First-principles data

r2SCAN with spin-orbit coupling, by independent particles and with the shift to HSE06's gap, where absorption reaches 1 per μm gives ordered Cs2NiTe2.5S0.5 (space group P1) (gap: HSE06, wavelength: 589, thickness: 500) a photon energy at α = 1 × 10⁴ cm⁻¹ including spin-orbit coupling (SOC) of 1.56 eV.
r2SCAN with spin-orbit coupling, by independent particles and with the shift to HSE06's gap, where absorption reaches 1 per μm predicts that Bi2Sc3SbO12 (space group P2/c) (gap: HSE06, wavelength: 589, thickness: 500) has a photon energy at α = 1 × 10⁴ cm⁻¹ including spin-orbit coupling (SOC) of 3.07 eV.
r2SCAN with spin-orbit coupling, by independent particles and with the shift to HSE06's gap, where absorption reaches 1 per μm gives Ba7Hf4O13(O2)2 (space group C2/c) (gap: HSE06, wavelength: 589, thickness: 500) (remark: by direct transitions alone, 0.73 eV above the indirect gap) a photon energy at α = 1 × 10⁴ cm⁻¹ including spin-orbit coupling (SOC) of 5.51 eV.
r2SCAN with spin-orbit coupling, by independent particles and with the shift to HSE06's gap, where absorption reaches 1 per μm predicts that Pb3O2(OH)2 (space group P-42_1c) (gap: HSE06, wavelength: 589, thickness: 500) (remark: by direct transitions alone, 0.18 eV above the indirect gap) has a photon energy at α = 1 × 10⁴ cm⁻¹ including spin-orbit coupling (SOC) of 3.66 eV.
r2SCAN with spin-orbit coupling, by independent particles and with the shift to HSE06's gap, where absorption reaches 1 per μm gives Pb8Ti15TcO39N (space group Cm) (gap: HSE06, wavelength: 589, thickness: 500) a photon energy at α = 1 × 10⁴ cm⁻¹ including spin-orbit coupling (SOC) of 2.53 eV.